Calculated properties

Formula	Symmetry	Theory	Volume per atom [Å³ per atom]
yttrium disulfide	C2/m	BEEF-vdW	23.3
Ca2NiRh	Immm	DFT-r2SCAN	19.5